With DFT-r2SCAN, we obtain for Be on Hf's site in monoclinic HfO2 (space group P21/c) (charge -2, C1 symmetry, atom: the defect's Be, with 3 O and 1 Hf as neighbours) an on-site force constant (stiffest axis, with all other atoms held) of 26.0 eV/Å², an on-site force constant (middle axis, with all other atoms held) of 16.3 eV/Å² and an on-site force constant (softest axis, with all other atoms held) of 7.97 eV/Å².